Simulation summary

compound, space group, method, remark, enthalpy of mixing ΔH_mix from the I-42m end members Ag2CdI4 and Cu2CdI4 [meV per atom]
copper silver cadmium iodide (CuAg3Cd2I8), No. 5, r²SCANh, doubtful: it includes the strain energy of another functional's geometry, 1.184